Compound & Symmetry & Method & E$_{onset}$ (direct absorption, α = 1/μm) [eV] & Calculated absorption threshold measured from the band-gap energy [eV] & E$_{onset}$ (direct absorption, α = 10/μm) [eV] & Linear absorption coefficient (direct transitions, 589 nm) [per μm] & Photovoltaic efficiency limit of a 0.5 μm film from direct optical transitions [%] \\
\hline
La2O2(O2) & C2/m & r²SCAN shifted to the HSE06 gap & 4.71 & 0.19 & 6.17 & 0.00 & 0.0 \\